First-principles data

| Compound | Space group | Method | Result |
|---|---|---|---|
| vanadium silver gallium carbide (V₄AgGaC₂) | No. 187 | r²SCAN | ρλ product along the least favorable axis 36.1 ×10⁻¹⁶ Ω m² |
| LaMgB3O7 | Cmme | r2SCAN shifted to the HSE06 gap | long-wavelength limit of the optical refractive index n∞ 1.79; optical permittivity ε_opt 3.20; RI at 589 nm 1.81; Δn(λ → ∞) 0.030; Δn(589 nm) 0.032; V-number 69 |
| LaTi11O20 | P-1 | r2SCAN+U | shear modulus G 74.3 GPa; E-modulus 192 GPa; Poisson's ratio ν 0.29; mass density 4.60 g/cm^3; bulk modulus −V(∂P/∂V) 151 GPa; A^U 0.41 |
| Ba-Sr-Pd-Ga compound BaSrPdGa | No. 160 | r2SCAN+rVV10 | average QTAIM atomic volume of Ba 42.6 Å^3; average QTAIM atomic volume of Sr 38.3 Å^3; average QTAIM atomic volume of Pd 31.6 Å^3; average QTAIM atomic volume of Ga 29.9 Å^3 |
| La-Au-Ga compound La₂AuGa₃ | No. 25 | r²SCAN | number of electrons in occupied 5d states per La atom 2.0; barycentre of the filled part of the La 5d band referenced to the Fermi energy -2.02 eV; number of electrons in occupied 4f states per La atom 0.1; barycentre of the filled part of the La 4f band referenced to the Fermi energy -1.55 eV; number of electrons in occupied 5d states per Au atom 9.5; barycentre of the filled part of the Au 5d band referenced to the Fermi energy -5.01 eV |
| potassium thorium selenide (K₄ThSe₄) | No. 12 | r2SCAN+rVV10 | b-axis hole effective mass 0.71 m_0; hole effective mass mh* at 3° from [100] 24 m_0 |
| TaPd4Au3 | C2/m | r²SCAN | total DOS at the Fermi energy calculated with SOC 0.50 per eV per atom |
| rubidium lanthanum neptunium selenide (Rb₄LaNp₃Se₈) | No. 166 | r2SCAN+rVV10 | net magnetic moment μ 0.75 μB per atom |